Calculated properties

Compound  Symmetry  System  Method  Remark  Result
C20H20AsF6O4S12  P-1  -  rVV10  without LO-TO splitting  highest-frequency Γ mode without LO–TO splitting 3077 1/cm
VTi5C6  C2/m  -  PET-MAD-S 1.6 (machine-learned potential)  -  polycrystalline shear modulus in the Voigt-Reuss-Hill approximation 172.3 GPa; E_VRH 419.3 GPa; ν_VRH 0.217; longitudinal acoustic velocity (polycrystalline average) 9.765 km/s; transverse elastic wave velocity in the polycrystal 5.872 km/s; Debye temperature derived from elastic moduli 896.4 K
SbAl3N4  Cm  -  PET-OMat-S (machine-learned potential)  -  lowest optical phonon frequency at Γ (imaginary shown as negative) 79.29 1/cm
Au6In  R-3  under 5 GPa  r2SCAN meta-GGA  -  volume per atom 17.6 A^3/atom
Zr5Ni2Au  P-4m2  -  HSE06 hybrid DFT  -  mean density of states in a window of roughly ±0.2 eV centred on EF 0.439 states/eV per atom
EuAu  Cmcm  -0.8% biaxial strain parallel to (001)  r2SCAN meta-GGA  -  mean density of states in a window of roughly ±0.2 eV centred on EF 1.233 states/eV per atom; mean magnitude of the group velocity on the Fermi surface 2.542 10⁵ m/s; DOS spin polarization near EF 58.15 %; largest single-site spin moment (m_max) 6.564 μ_B; strain energy 0.969 meV/atom; avg. in-plane stress (+ = tension) -0.532 GPa
CrNi2Ga  P4/mmm  -  r2SCAN meta-GGA  -  ν_VRH 0.305; longitudinal acoustic velocity (polycrystalline average) 5.663 km/s; transverse elastic wave velocity in the polycrystal 2.998 km/s; Debye temperature derived from elastic moduli 434.2 K
SnS2  -  sheet  r2SCAN meta-GGA  -  IP 7.12 eV